Computed values

We ran Boltzmann equation in r2SCAN on Cs2Na4WO6 (P-3m1) (temperature: 300) and found that its r2SCAN BTE lattice thermal conductivity at 300 K, averaged over x, y and z is 2.10 W/mK, its lowest directional κL at 300 K (r2SCAN, phonon BTE) is 1.78 W/mK and its lattice thermal conductivity anisotropy ratio κ_max/κ_min at 300 K (BTE, r2SCAN) is 1.27. When Zr5Sn2C3 (R-3m) is calculated with r2SCAN+rVV10, from the Fermi surface, the average plasma frequency is 4.38 eV. When Zr5Os (C2/m) is calculated with anisotropic Eliashberg theory in PBEsol, the superconducting critical temperature Tc (anisotropic Migdal–Eliashberg) is 7.2 K. We ran HSE06 on SnTe4ThTl2 (Imma, #74) and found that its theoretical energy band gap is 1.05 eV.